First-principles data

MoOCl$_{3}$(ads) → MoCl$_{3}$(ads) + O(ads) on Mo(110) at a CO precoverage of 10.7 nm⁻², 1.12 nm² cell / rev-vdW-DF2 (remark: this method missed its lab check on clean surfaces' barriers; an adsorbed state may be short-lived; it may split as it lands; the saddle has no imaginary mode on a rigid slab; an earlier saddle may be higher) / forward activation barrier from the adsorbed reactant 0.00 eV
reaction cyclo[CH(CH$_{2}$CH$_{3}$)CH$_{2}$CH$_{2}$CH$_{2}$CH$_{2}$]* → cyclo[C(CH$_{2}$CH$_{3}$)CH$_{2}$CH$_{2}$CH$_{2}$CH$_{2}$]* + H* on Al-terminated NiAl(100) / r2SCAN+rVV10//rev-vdW-DF2 (remark: the same calculation in rev-vdW-DF2 missed its lab check; further bonds break past the saddle) / forward activation barrier from the adsorbed reactant 1.22 eV / transition-state level on the energy profile, with the gas-phase reactant as zero 0.69 eV